HgTl2Te [R-3m] / r²SCAN+rVV10 / cell volume per atom 32.1 Å^3/atom
Ta₃MgB₈ [P6/mmm] / DFT-r2SCAN / incompressibility 250 GPa
SrRuPdSn2 [P4/nmm] / DFT-r2SCAN / magnitude of the Ru quadrupole coupling constant 60.9 MHz / frequency of the uppermost Ru NQR line 18.3 MHz / Pd-site Vzz -1.65 ×10²¹ V/m² / palladium electric field gradient (EFG) asymmetry parameter 0.00 / magnitude of the Pd quadrupole coupling constant 26.4 MHz / frequency of the uppermost Pd NQR line 7.91 MHz
Au₂AgPS₄ [I222] / r²SCAN+rVV10 / cell volume per atom 21.4 Å^3/atom